Calculations on the gas-phase ion-pair formation e⁻ + OsF3 → OsF2⁺ + F⁻ + e⁻ with r2SCAN-D4//ωB97X-D3(BJ) (remark: not checked against measurements) yield a 0 K thermochemical limit for the reaction of 10.61 eV.